{"formula": "cubic SnCoRuMn", "sg": "F-43m, No. 216", "xc": "PBEsol", "magnetic moment [μB/atom]": 1.02}
{"formula": "tetragonal CuNi5(110) surface", "sg": "P4/mmm, No. 123", "case": "3.5 Å thick film", "xc": "r²SCAN+rVV10", "magnetic moment [μB/atom]": 0.61}
{"formula": "Pt6Ni5Si", "sg": "Cmmm", "case": "(010) surface, 5.8 Å film", "xc": "PBEsol", "magnetic moment [μB/atom]": 0.33}
{"formula": "Ni2Co5", "case": "(001) film, approx. thickness: 11 Å, orientation: {210} (parent cubic basis), substitution: Cu for outermost Co", "xc": "HSE06", "remark": "doubtful: the run may have ended in a false, metastable or unconverged electronic or spin state", "magnetic moment [μB/atom]": 1.32}